First-principles data

At the GGA-PBE level, AlInO3 (R-3c) shows an elastic constant C13 of 82.78 GPa, an elastic constant C33 of 282.7 GPa, an elastic constant C44 of 83.06 GPa, a Poisson's ratio (Hill average) of 0.326, a longitudinal speed of sound in a polycrystal of 6.692 km/s and a transverse speed of sound in a polycrystal of 3.400 km/s.